Calculated properties

Ag6InSb (space group #139) / DFT-PBEsol / E_form: 0.02 eV per atom
Ta2V4FeIr (space group Pm), +1% uniaxial strain along [010] / DFT-HSE06 / computed band gap: 0.00 eV
AgCN (space group R3m) / rev-vdW-DF2 / m_e*: 0.62 m₀
NbSe5Te3W3 (space group #156), +3% strain along [0001], no Poisson relaxation / r2SCAN+rVV10 / electronic density of states near the Fermi level (within about 0.4 eV): 0.253 states/eV per atom / energy relative to the unstrained structure: 2.590 meV atom⁻¹ / uniaxial stress σ (positive in tension): 1.099 GPa
Al3GaMn (space group #74), (001)-plane biaxial strain: +0.75% / DFT-PBEsol / maximum first-shell Al–neighbour separation r_max: 3.124 angstrom / perpendicular strain ε_⊥ along the (001) normal: -0.285 %
SnIn2Se2Te2 (space group I-4m2) / vdW-DF-cx / E_form: -0.28 eV per atom
CdMgSe6Zn4 (space group #156) / PET-OMAD-S (machine-learned potential) / E_form: -0.73 eV per atom
CdGeO4Zn2 (space group #10), constrained to the CdSnZn2O4 lattice / DFT-PBEsol / computed min. direct gap: 1.501 eV
MnMoSe3Te (space group Pm) / DFT-HSE06 (remark: doubtful) / net magnetization: 0.25 Bohr magnetons per atom
Lu3Ru2Zn4 (space group #12) / PET-OMat-S (machine-learned potential) / lowest Γ-point phonon frequency excluding acoustic modes (imaginary reported as negative): 52.16 cm⁻¹
Cl3CuFeI (space group #1) / DFT-PBEsol (remark: not the ground state) / cell volume per atom: 28.0 Å^3/atom
Ti4AgAl5 (space group P4/mmm), +2.4% uniaxial strain along [001], other dimensions held / LDA+SOC / computed band gap: 0.00 eV
BrGeI (space group #12) / TASK / computed min. direct gap: 2.965 eV
CCl6SeSr6 (space group #123), constrained to the Sr6CTeCl6 lattice / DFT-HSE06 / computed min. direct gap: 0.196 eV
Al2Hg2Y (space group #139) / DFT-r2SCAN / theoretical density: 8.495 g/cm^3 / avg. NN distance r_NN: 2.786 angstrom / lattice parameter a: 4.216 angstrom / c: 11.97 angstrom / mean bond length between the Hg site and its 5 nearest neighbours: 2.676 angstrom
InNTi3 (space group #221), ε_[001] = -1.6%, uniaxial / WC / energy relative to the unstrained structure: 0.168 meV atom⁻¹ / uniaxial stress σ (positive in tension): -0.948 GPa